DFT results

SrAg2GeSe2S2 (C2) by DFT-r2SCAN -> static dielectric constant 14.2
strontium indium oxide (Pnma), evaluated at temperature T = 600 K by DFT-r2SCAN -> lattice thermal conductivity (a) 2.9 W/(m K), lattice thermal conductivity (b) 5.0 W/(m K), lattice thermal conductivity (c) 2.8 W/(m K)
SrCuSbOSe2 (P21/m) by HSE06 + spin-orbit coupling -> undoped Seebeck coefficient (best conducting, 900 K) -808 μV/K, undoped Seebeck coefficient (second, 900 K) 413 μV/K, undoped Seebeck coefficient (third, 900 K) 388 μV/K
Cu3Fe4V6O24 (P1) by r²SCAN+U and HSE06 (remark: signs depend on the cell's orientation) -> piezoelectric strain coefficient (d31) -1.5 pC/N, piezoelectric strain coefficient (d32) 0.4 pC/N, piezoelectric strain coefficient (d33) 1.4 pC/N, piezoelectric strain coefficient (d34) 3.8 pC/N, piezoelectric strain coefficient (d35) -1.8 pC/N, piezoelectric strain coefficient (d36) -1.3 pC/N
Ca3CoScO6 (R-3c) by r²SCAN+U -> nearest neighbours (Co–O) 1.93 Å, nearest neighbours (Sc–O) 2.11 Å, nearest neighbours (Ca–O) 2.36 Å
LiClO4·3H2O (P63mc) by r²SCAN+rVV10 and r²SCAN -> largest shear thickness coupling k2 0.2 %, largest clamped film e31f 0.05 C/m², largest harvesting figure 0.05 GPa
CsFe2Se3 (Cmcm) by r²SCAN+rVV10 -> mean on site force constant (Cs) 27 N/m, mean on site force constant (Fe) 164 N/m, mean on site force constant (Se) 117 N/m
langasite-type Ba3Ga2Ge4O14 by DFT-r2SCAN (remark: signs depend on the cell's orientation) -> piezoelectric strain coefficient (d11) -4.1 pC/N, piezoelectric strain coefficient (d14) -1.9 pC/N
SrCaO2 (I41/amd), evaluated at temperature T = 300 K by DFT-r2SCAN -> cubic forces at classical thermal displacements percent of harmonic 14, four phonon percent of heat carrying phonons scattering 9, tunnelling percent of conductivity 5
BiSiF7 (P21) by DFT-r2SCAN -> refractive indices for light polarised (at θ = 51° from z and φ = 180° from x) 1.549, refractive indices for light polarised (along b) 1.551, refractive indices for light polarised (at θ = 39° from z and φ = 0° from x) 1.565
CdP2 (Pna21) by DFT-r2SCAN (remark: signs depend on the cell's orientation) -> second-harmonic coefficient (d33) -26.6 pm/V, second-harmonic coefficient (d32) -26.0 pm/V, second-harmonic coefficient (d31) 12.6 pm/V
L21 Ni2TaAl by DFT-r2SCAN -> phonon-limited resistivity at 300 K 63.0 μΩ cm